DFT results

With PBEsol on HSE06 geometries, we obtain for the complex formed by Hf-site Ta and Hf-site Y (Ta_Hf–Y_Hf) in HfO2 (space group Pca2_1, No. 29) (charge -1, spin 1/2, about C1 symmetry, nucleus: Ta with 7 O at 1.95 to 2.29 Å, part of the defect and with the most spin) (remark: transition-metal guests' couplings missed their lab check; much of the isotropic part may be the PAW potential's error; the PAW potential made test molecules' isotropic parts too large; the electron may be partly the host's own; the orbital term is left out, and may be large; the isotropic part lacks core polarization) an isotropic hyperfine coupling constant of ¹⁸¹Ta of -274 MHz.